crystal & case & functional & remark & result \\
\hline
(101) surface of α-cristobalite SiO$_{2}$ with 4.9 Q³ silanols/nm² & band of the O-H stretch of weakly hydrogen-bonded OH bonded to Si (the lower in wavenumber of 2 such; one mode per cell) at the reacting site before the step Ga-O-H* + HfCl4 → Ga-O-HfCl3* + HCl (earlier: GaMe3 binds at O-H and loses Me as CH4, then H2O replaces the grafted group's Me with OH, releasing CH4 (twice)), 1.6 nm² cell & PBEsol & not checked against measurements; another conformer than in r2SCAN+rVV10; rough, from few k-points & integrated IR absorption intensity per cell, summed over both in-plane polarisations 520 km/mol \\
(2×1) Si(001) with H termination everywhere else & band of the Ge-N stretch of NH2 bonded to Ge (mixed with the wag of NH2 bonded to Ge; one mode per cell) at the reacting site after the step NH3(g) → NH2* + H* (at the two atoms of one dimer (bare Ge and bare Ge)), 2.4 nm² cell & rev-vdW-DF2 & not checked against measurements; the product may have lower forms & infrared intensity I$_{⊥}$ (per cell, field perpendicular to the surface plane) 1.1 km/mol \\